When the (100) facet of tetragonal lanthanum tantalate (LaTaO4) (space group I-4m2) (film thickness 8.0 Å) is calculated with DFT-PBEsol, the surface energy is 0.47 J/m². When orthorhombic TiTaSiGe(100) (space group Pmn2_1) (film thickness 5.2 Å) is calculated with revPBE (remark: doubtful: it includes the strain energy of another functional's geometry), the surface energy is 1.49 J/m². We ran DFT-PBEsol on the (100) facet of tetragonal niobium arsenide (NbAs) (space group I4_1md) (film thickness 3.4 Å) (remark: doubtful: the cells may differ in a second way, such as a distortion that only some of them made, so their differences needn't come from the stated change) and found that its surface energy is 2.02 J/m². We ran DFT (LDA) on MnP-type palladium monosilicide(100) (film thickness 11.1 Å) (remark: doubtful: it includes the strain energy of another functional's geometry) and found that its surface energy is 2.06 J/m². When rhombohedral ordered Sc0.5In0.5N(10-10) (space group R-3m) (film thickness 5.6 Å) is calculated with DFT-PBEsol, the surface energy is 2.58 J/m². When the (001) facet of tetragonal indium (In) (space group I4/mmm) (film thickness 4.3 Å) is calculated with MACE-MPA-0 (machine-learned potential) (remark: doubtful), the surface energy is 0.41 J/m². As measured, In (I4/mmm) has a mean surface energy of 0.674 J/m² (high temperature, near melting point). When the (100) surface of VNbO4 (space group I-4m2) (3.9 Å film) is calculated with DFT-PBE, the surface energy is 0.50 J/m². When the (11-20) surface of CdZnO2 (space group P3m1) (6.9 Å film) is calculated with MACE-MPA-0 (machine-learned potential), the surface energy is 0.61 J/m².